Simulation summary

Crystal	Space group	Functional	D_calc [g/cc]	Signed distance to the hull of all other phases (positive above) [meV per atom]	Cohesive energy [eV/atom]
Li4O4Ti	Cmcm	r2SCAN	2.61	-5	5.07
O2Sc2Se	P6_3/mmc	r2SCAN	4.66	0	6.48